Mo occupying Al sites at a symmetric tilt boundary in CsCl-type NiAl (Σ = 5, boundary plane (310), tilt axis [001]) (1.29 solute atoms per nm²) was studied in DFT (r2SCAN) (remark: not checked against measurements), where its segregation energy from the same sort of site in bulk NiAl (negative if bound) at the most stable site equals -0.45 eV.